Task: estimate the PBE0-D3(BJ)/SMD//B3LYP-D4 result for In–O bond cleavage in In(OH)2(H2O)-OIn(OH)2(H2O) (In2O3 cluster model) by acetic acid in aqueous solution (1 M etchant, 3 more waters treated explicitly, bond from the metal to the incoming group forms first) (remark: this method missed its lab check; the change with temperature is unreliable; the metal has fewer neighbors than in many solids, so may react far more easily than its film; the metal may hold too few waters; ωB97M-V's barriers on metals are below measured ones; forms with a further bridge, which can be much lower, were left out).
Answer: lg(k/s⁻¹) per bond from Eyring theory at 80 °C and c(etchant) = 1 mol/L 7.4

Task: estimate the r²SCAN + harmonic transition-state theory result for Cl interstitial migration in zirconium boride (ZrB2) in P6/mmm (in the direction of most rapid transport, [001]) (remark: not checked against measurements; most of the impurity would be trapped at vacancies, so a measured diffusivity would be lower).
Answer: log10 diffusivity (m²/s, T = 100 °C) -21.6, log10 diffusivity (m²/s, T = 400 °C) -14.8, log10 diffusivity (m²/s, T = 800 °C) -11.7, effective activation energy of diffusivity, −kB d(ln D)/d(1/T), at 400 °C 1.12 eV and log10 D0 (D0 in m²/s, T = 400 °C) -6.4

Q: What does DFT-HSE06 give for a Si vacancy near the SiO2/Si0.75Ge0.25(110) interface (Si0.75Ge0.25 strained to Si) (8.7 Å into Si0.75Ge0.25 from interface 1, local environment 3 Ge + 1 Si) (remark: one site in one model; one charge is only metastable; not converged with the cell's size; this method missed its lab check)?
A: The defect level (+1/0) above EV of a-SiO2 is 3.63 eV and the separation between the amorphous SiO2 conduction-band edge and the +1/0 trap level, EC − Et is 3.84 eV.

Q: What does r²SCAN+rVV10 with PBEsol's Born charges and ε∞ give for a perovskite (CaTiO3)_8 cell with In occupying 1 and Ta occupying 1 of the Ti positions (lowest-energy config. found, stress = 0, SG P1, pseudocubic a ≤ b ≤ c, single domain, 0 K, const. strain) (remark: this method missed its lab check; the cell is polar, so this may be a frozen ferroelectric's response; r2SCAN+rVV10 overestimates undoped CaTiO3's permittivity)?
A: The effective dielectric constant along the a axis over a ±1 MV/cm field range is 134, the P_ind at 1 MV/cm along the less polarizable of +a and −a is 8.95 μC/cm², the stored energy density ∫E dP from 0 to 1 MV/cm along a, in the stiffer sense is 3.97 J/cm³, the field-induced polarization along a at 1 MV/cm (softer sense) is 14.52 μC/cm² and the stored energy density at 1 MV/cm along a (softer field polarity) is 5.58 J/cm³.